First-principles data

formula & space group & case & functional & remark & highest phonon wavenumber at q = 0 (without LO–TO splitting) [cm^-1] & experimental value \\
\hline
CaTi2Se5 & C2 & - & MACE-MPA-0 (machine-learned potential) & doubtful: it relaxed to a cell whose proportions differ from the given one's by over 8%; without LO-TO splitting & 302 & - \\
Ta5Fe & P4/mmm & (100) biaxial strain, ε = -2.4% & r2SCAN & without LO-TO splitting & 238 & - \\
PbZn3SSe3 & P3m1 & - & r2SCAN & without LO-TO splitting & 281 & - \\
KBrF2 & P63/mmc & - & r2SCAN & without LO-TO splitting & 509 & - \\
Hf2RuCu & Fm-3m & - & HSE06 & without LO-TO splitting & 162 & - \\
Na2InGaSe4 & I-4 & at 0.5 GPa & PET-OMat-S (machine-learned potential) & without LO-TO splitting & 237 & - \\
MgZrIrTl & F-43m & - & CAM-B3LYP & without LO-TO splitting & 278 & - \\
alpha-MoO3 & - & - & r²SCAN+rVV10 & without LO-TO splitting & 1059 & highest zone-centre phonon = 996 cm⁻¹ (298 K, b_u Mo-O stretch, infrared) \\
InGaAl4N3P3 & Cm & under uniaxial strain of -1.5% in the [100] direction & r2SCAN & without LO-TO splitting & 708 & - \\
Cd3Hg3Se5Te & P3m1 & (10-10) biaxial strain, ε = -1% & Stillinger-Weber (force field) & without LO-TO splitting & 254 & - \\
MgTiCu4 & F-43m & same cell size and shape as MgHfCu4 & HSE06 & without LO-TO splitting & 296 & - \\
O & P42/mnm & at 1.5 GPa & HSE06+D3 & without LO-TO splitting & 1743 & - \\